First-principles data

SrLaCo(001) (space group Cmcm), 9.8 Å film | r2SCAN | mean nearest-neighbour distance 2.778 angstrom | film thickness measured between the outermost atomic centers 8.649 angstrom | minimum interatomic distance 2.332 angstrom
NiTeO4(110) (space group Imma), 8.5 Å film | HSE06 (remark: not the ground state) | mean nearest-neighbour distance 1.871 angstrom | film thickness measured between the outermost atomic centers 6.663 angstrom | minimum interatomic distance 1.798 angstrom
4H-AgI, 2D sheet, 3 layers | HSE06+D3 | mean nearest-neighbour distance 2.868 angstrom | thickness between the outermost atoms 18.84 angstrom | avg. interlayer spacing 7.389 angstrom
BaGa3Al (space group I4mm), (100) surface, 6.8 Å film | r2SCAN | mean nearest-neighbour distance 2.825 angstrom | film thickness measured between the outermost atomic centers 4.913 angstrom | minimum interatomic distance 2.633 angstrom